With r²SCAN, we obtain for Ni3Pd3Ge2As [P-62m] a density of 9.82 g cm⁻³, an E_coh per atom of 4.48 eV per atom and a DOS at the Fermi level of 0.22 per eV per atom.